DFT results

Compound	Space group	Case	Method	Remark	γ_surf [J m-2]
defect stannite ZnGa2S4	-	(101) face, film thickness 18.6 Å	DFT (PBEsol)	-	0.64
delta′-NbN	P63/mmc	(10-10) surface, 10.3 Å film	optB88-vdW	doubtful: it includes the strain energy of another functional's geometry	2.57
YInB2N4	Cm	(010) face, film thickness 5.8 Å	DFT (PBE)	-	0.43
MnFeNi	Pmmm	(110) face, film thickness 8.0 Å	DFT (PBEsol)	doubtful	2.64
InGaAs2	Pmn21	(100) surface, 8.3 Å film	DFT (PBEsol)	-	0.49
InAl2As3	I-4m2	(100) surface, 8.2 Å film	DFT (PBEsol)	-	0.70
TiMo3N2	Imm2	(010) surface, 8.4 Å film	r2SCAN meta-GGA	-	2.00
LaIrSi-type BaPtAs	-	(001) face, film thickness 6.7 Å	PET-OMAD-S (machine-learned potential)	-	0.72
D022 NbAl3	-	(100) face, film thickness 5.8 Å	r2SCAN meta-GGA	-	2.18
In2PSb	R3m	(11-20) face, film thickness 4.4 Å	DFT (PBE)	doubtful: it includes the strain energy of another functional's geometry	0.29
NaCl-type SrO	-	(110) face, film thickness 9.1 Å	r2SCAN meta-GGA	doubtful: it includes the strain energy of another functional's geometry	1.37
rutile-type RuO2	-	(001) face, film thickness 6.2 Å	MACE-MPA-0 (machine-learned potential)	-	1.60
NbW6	C2/m	(110) face, film thickness 13.2 Å	PET-OMat-S (machine-learned potential)	-	3.35
MnFeGaBi	Pmn21	(100) face, film thickness 4.1 Å	DFT (PBEsol)	-	0.99
TiVGe2Si2	C2	(100) face, film thickness 4.2 Å	revPBE	doubtful: it includes the strain energy of another functional's geometry	1.26
RuIr	P-6m2	(11-20) surface, 5.4 Å film	DFT (PBEsol)	-	3.72
GaF3	R-3c	(10-10) surface, 4.3 Å film	DFT (PBE)	doubtful: it includes the strain energy of another functional's geometry	0.35
Zr2Au	I4/mmm	(100) face, film thickness 9.9 Å	DFT (PBE)	-	1.73
wurtzite MgSe	P63mc	(10-10) face, film thickness 11.0 Å	PBE+D3(BJ)	doubtful: it includes the strain energy of another functional's geometry	0.59
orthorhombic NiGe	-	(010) face, film thickness 6.8 Å	DFT (PBE)	doubtful: it includes the strain energy of another functional's geometry	1.44
HfTaC2	R-3m	(10-10) face, film thickness 5.5 Å	DFT (PBE)	doubtful: it includes the strain energy of another functional's geometry	3.79
zircon-type LuVO4	-	(110) face, film thickness 10.0 Å	SevenNet-0 (machine-learned potential)	-	0.78
AgIn	P-6m2	(11-20) face, film thickness 9.7 Å	DFT (PBE)	-	0.39
In2AlGaP4	Cm	(010) face, film thickness 6.1 Å	DFT (PBE)	-	0.72
B2 AgSc	Pm-3m	(110) face, film thickness 12.0 Å	WC	doubtful: it includes the strain energy of another functional's geometry	1.40
TaO2	I41/amd	(110) face, film thickness 7.1 Å	rev-vdW-DF2	-	2.13
CdZn2SSe2	Cm	(010) surface, 6.1 Å film	PET-OMAD-S (machine-learned potential)	-	0.41
CoNiGeSi3	R3m	(11-20) surface, 5.8 Å film	DFT (PBE)	-	1.35
B6N3AsP2	P31m	(10-10) face, film thickness 8.7 Å	DFT (PBE)	doubtful: it includes the strain energy of another functional's geometry	-0.39
Ga3As2Sb	Imm2	(010) face, film thickness 12.5 Å	DFT (PBE)	-	0.56
MoFe2B4	Immm	(001) face, film thickness 18.8 Å	r2SCAN meta-GGA	doubtful: it includes the strain energy of another functional's geometry	2.05
In2Ga3As5	R3m	(11-20) surface, 8.3 Å film	MACE-MPA-0 (machine-learned potential)	-	0.46